Computed values

We ran rev-vdW-DF2 on Ir(111) with adsorbed CH3N(CH2)NH2 and found that its closest C(ads)–Ir(surf) contact is 2.09 Å, its closest N(ads)–Ir(surf) contact is 2.13 Å, its maximum C–N bond distance in the adsorbate is 1.50 Å and its d_N–N of the adsorbed species is 1.47 Å.